Task: estimate the r²SCAN result for V2NiRu7Si6 in Fmm2.
Answer: density of states within about 0.4 eV of the Fermi level 0.489 states/eV per atom

Q: What does r2SCAN+D3(BJ) give for W3S2Se2Te2 in P3m1, No. 156 (pressurized to 0.5 GPa)?
A: The hole mass (harmonic mean over directions) is 0.956 m_e.

Q: What does PET-OMat-S (machine-learned potential) give for Hf2W in C2/m?
A: The shear modulus (Hill average) is 53.49 GPa, the Young's modulus (Hill average) is 140.8 GPa, the Poisson's ratio (Hill average) is 0.316, the longitudinal speed of sound in a polycrystal is 3.639 km/s, the transverse speed of sound in a polycrystal is 1.887 km/s and the elastic Debye temperature is 232.0 K.

Task: estimate the MACE-MPA-0 (machine-learned potential) result for La4SnAsTe2 in P2/m.
Answer: lowest optical phonon at the zone centre (negative if imaginary) 58.85 cm⁻¹

Q: What does TASK give for Al5Ga3N8 in C222, No. 21 (-1.5% strain applied along the [100] axis) (remark: doubtful)?
A: The hole mass (harmonic mean over directions) is 0.550 m_e.

Q: What does r²SCAN give for FeNb2TeS5 in Cm, No. 8?
A: The net moment is 0.27 μB per atom.

Q: What does PBEsol give for Na2Ba2UO2S4 in P-1, No. 2 (+4.5% biaxial strain in (001), no Poisson relaxation)?
A: The computed band gap is 1.35 eV.

Task: estimate the PBEsol result for In8P7Sb in P-4m2.
Answer: elastic Debye temperature 276.2 K

Q: What does PBEsol+SOC give for C14H26NiO6 in P-1 (remark: doubtful)?
A: The hole mass (harmonic mean over directions) is 7.621 m_e.

Task: estimate the HLE16 result for Ba3Sc4O9 in R3, No. 146 (at the lattice parameters of Sr3Sc4O9).
Answer: computed band gap 3.86 eV

Q: What does r²SCAN give for Ti4RuCo4Ni in P4/mmm (+0.75% biaxial strain in the (001) plane)?
A: The density of states within about 0.2 eV of the Fermi level is 0.878 states/eV per atom, the energy relative to the unstrained cell is 1.452 meV/atom and the mean in-plane stress, positive in tension is 3.048 GPa.

Task: estimate the PBEsol result for In3GaP2As2 in Amm2 (remark: doubtful: the gap is so narrow that the bands may be crossed or inverted).
Answer: computed band gap 0.02 eV